First-principles data

With DFT-r2SCAN, we obtain for Hf5Ga6 intermetallic (Cmmm) a 5d-projected electron count per Hf site in the occupied bands of 3.0, a DOS-weighted average of E − E_F over occupied Hf 5d states of -1.90 eV, a 4s-projected electron count per Ga site in the occupied bands of 1.0, a DOS-weighted average of E − E_F over occupied Ga 4s states of -7.24 eV, a 4p-projected electron count per Ga site in the occupied bands of 2.4 and a DOS-weighted average of E − E_F over occupied Ga 4p states of -3.12 eV.
Calculations on Ni5InGa2 intermetallic (I4/mmm) with DFT-r2SCAN yield a C11 of 247 GPa, a C12 of 106 GPa, a C13 of 168 GPa, a C33 of 187 GPa, a C44 of 96.6 GPa and a C66 of 58.0 GPa.
With r2SCAN+U+rVV10, we obtain for sodium vanadium iodide (Na6VI8) (Fm-3m) a Bader volume averaged over Na sites of 10.0 Å^3, a Bader volume averaged over V sites of 14.0 Å^3 and a Bader volume averaged over I sites of 53.1 Å^3.
With DFT-r2SCAN, we obtain for Pd2AuIn intermetallic (Fm-3m) a plasma energy ħω_p of 7.43 eV, a root mean square (RMS) electron velocity on the Fermi surface of 9.97 ×10⁵ m/s and a product of electrical resistivity ρ and carrier mean free path λ of 8.96 ×10⁻¹⁶ Ω m².
With r2SCAN+rVV10, we obtain for BaAu2GeTe2Se2 (C2) (remark: elastically unstable) a C11 of 54.0 GPa, a C12 of 22.1 GPa, a C13 of 26.0 GPa, a C22 of 37.3 GPa, a C23 of 20.2 GPa and a C33 of 62.5 GPa.
With r2SCAN+rVV10, we obtain for La4SiAsTe2 (P2/m) a 5d-projected electron count per La site in the occupied bands of 2.0, a 4f-projected electron count per La site in the occupied bands of 0.2, a DOS-weighted average of E − E_F over occupied La 4f states of -2.01 eV, a 3p-projected electron count per Si site in the occupied bands of 3.1, a DOS-weighted average of E − E_F over occupied Si 3p states of -1.31 eV and a 4s-projected electron count per As site in the occupied bands of 1.5.
With r2SCAN+rVV10, we obtain for sodium silver bromide (NaAg4Br6) (Amm2) a resistivity–mean free path product along the worst axis of 232 ×10⁻¹⁶ Ω m².
Calculations on silver palladium selenide (AgPd5Se8) (F-43m) with DFT-r2SCAN yield a cell volume per atom of 21.6 A^3/atom.
Calculations on thallium zinc fluoride (TlZnF6) (R-3) with DFT-r2SCAN yield a density of states at the Fermi energy including spin-orbit interaction of 0.34 per eV per atom.
With DFT-HSE06, we obtain for cobalt indium chromium sulfide (CoInCrS3) (P21/m) a calculated bandgap of 0.84 eV.
Calculations on alpha-Sm2Mo3O12 with DFT-r2SCAN yield an average electron effective mass of 3.10 m₀.
With DFT-r2SCAN, we obtain for Cu5Au6Ga intermetallic (Immm) a Cu–Au nearest-neighbor distance of 2.66 Å and an Au–Ga nearest-neighbor distance of 2.70 Å.